Simulation summary

P2S7 (space group P-1); r2SCAN with spin–orbit coupling; undoped Seebeck coefficient with scattering by density of states (900 K) -595 μV/K
orthorhombic Sc3GaS (space group Pnma, No. 62); r²SCAN; field gradient Vzz (Ga) 6.80 ×10²¹ V/m²; field gradient's asymmetry (Ga) 0.56; quadrupole coupling size (Ga) 28.1 MHz; highest NQR line (Ga) 14.8 MHz; field gradient Vzz (S) -0.48 ×10²¹ V/m²; field gradient's asymmetry (S) 0.33
orthorhombic MnZn6Ga (space group Amm2, No. 38); r2SCAN with spin–orbit coupling; orbital moments (spins along [0 1 −0.58], Mn) 0.014 μB; orbital moments (spins along a, Mn) 0.010 μB
tetragonal Mg2Pd2Pt4B (space group I4/mmm, No. 139); r²SCAN; field gradient Vzz (Pd) -1.99 ×10²¹ V/m²